According to DD-PBE0 on HSE06 geometries, C on O's site next to Ta on Zr's site in monoclinic ZrO2 in P21/c (charge 0, spin 1/2, on the O site with 4 Zr at a mean 2.21 Å, about C1 symmetry, nucleus: O with 3 Zr at 2.05 to 2.18 Å, 2.95 Å from the atom with the most spin) (remark: this charge is never the stable one) has an isotropic part of the ¹⁷O hyperfine tensor of -6.65 MHz, an A_dip(¹⁷O) (A∥ = A_iso + 2A_dip) of -3.57 MHz, a quadrupolar coupling constant χ of oxygen-17 of -0.61 MHz and a Voronoi spin population of the atom of 0.024 electrons.

At the PBEsol (partly with r2SCAN force constants) + T-matrix level, Ir on C's site in 3C-SiC in F-43m (charge +1) (remark: not checked against measurements; the defect's scattering is probably a little low; a charged defect's resonance can depend on the cell's size; from a small supercell, whose images affect the defect strongly) shows a first (lowest) phonon-scattering resonance frequency, from phase shifts, whether sharp or broad of 2.6 THz.

At the HSE level, Mo at the Ga position (Mo_Ga) in GaP (in its lowest form at each charge) (remark: not checked against measurements) shows a hydrostatic strain-induced shift in formation energy for charge state q = +1 at ΔV/V = -1.5%, with E_F at the valence band maximum of 35 meV, a hydrostatic strain-induced shift in formation energy for charge state q = +1 at ΔV/V = +1.5%, with E_F at the valence band maximum of -33 meV, an E_f(ε) − E_f(0) for charge state q = +1 with E_F at the VBM, biaxial strain ε = -2% in the (001) plane, most favorable orientation of 123 meV, an E_f(ε) − E_f(0) for charge state q = +1 with E_F at the VBM, biaxial strain ε = +2% in the (001) plane, most favorable orientation of 79 meV, a formation enthalpy change of the defect in charge state +1 with uniaxial loading along [110] to -1% strain, preferred orientation, Fermi energy at the valence-band edge of 71 meV and a formation enthalpy change of the defect in charge state +1 with uniaxial loading along [110] to +1% strain, preferred orientation, Fermi energy at the valence-band edge of 20 meV.

At the r²SCAN level, an O atom (bonded to 3 Ga; 3.96 Å from the defect) at an O vacancy with one H 4.1 Å away (charge -1; as H on metal; the missing O was bonded to 2 Ga and 1 Zn; the metals nearest to the vacant site are Zn at 1.3 Å, Ga at 1.4 Å, Ga at 2.5 Å, Ga at 3.3 Å and Ga at 3.7 Å) in amorphous gallium zinc oxide with an atomic Ga:Zn ratio of 2:1 (remark: not checked against measurements; a learned potential made the glass; metals trap two of the electrons; includes a lasting rearrangement of the glass; without the cell's charged background, about 0.2 eV higher per unit of positive charge; with the core hole its sign may differ) shows an initial-state O 1s core-level shift (CLS) from the mean O binding energy in the defect-free film of 0.54 eV and an initial-state ΔBE(O 1s) vs. the same atom without the defect of 0.12 eV.

According to optB86b-vdW, MoSSe bilayer on the AbA BcB-to-AbA CaC sliding path, upper layer Se-Mo-S and lower layer S-Mo-Se (bottom to top) (under a vertical pressure of 1 GPa, sites lettered from the bottom, anions in capitals) (remark: not checked against measurements; sensitive to the choice of valence shells) has a shear-type domain boundary energy (Frenkel-Kontorova) of 1.050 eV/nm, a tensile-type domain boundary energy (Frenkel-Kontorova) of 1.685 eV/nm and a tensile DW width (FK model) of 5.45 nm.

According to r2SCAN on rescaled PBEsol geometries, a freestanding 1.27-nm-diameter nanowire oriented along the [110] direction of Co in Fm-3m (30 atoms per repeat) has a largest local magnetic moment on any atom of 1.98 μ_B, a min. on-site moment μ_min (negative if antiparallel to μ_max) of 1.82 μ_B and a summed site magnetic moments Σm_i per 30-atom cell of 56.64 μ_B.

According to GGA-PBEsol, the band of the Ga-O stretch of OH bonded to Ga (one mode per cell) at the reacting site after the step Ga-O-H* + HfCl4 → Ga-O-HfCl3* + HCl (earlier: GaMe3 binds at O-H and loses Me as CH4, then H2O replaces the grafted group's Me with OH, releasing CH4 (twice)) on hydroxylated (101) face of α-cristobalite SiO2 with 4.9 OH nm⁻² present as single silanols (1.6 nm² cell) (remark: such values missed their lab check in r2SCAN+rVV10; another conformer than in r2SCAN+rVV10; the product may have lower forms; less sure, as it couples to atoms that were held) has a harmonic wavenumber of 649 cm⁻¹.

At the rev-vdW-DF2 level, an ordered monolayer of the carboxylic acid C3H6O2 (R-COOH → RCOO* + ½ H2, R = ethyl) on bare (111)-oriented platinum surface (4.28 molecules per nm², 2 per cell) (remark: not checked against measurements) shows an average reaction energy per adsorbate (uncoated surface and gas as reference, negative = favourable) of -0.44 eV, a reaction energy per unit area relative to the uncoated surface and gas-phase molecules (negative = favorable) of -1.9 eV/nm² and a Φ_bare of 5.99 eV.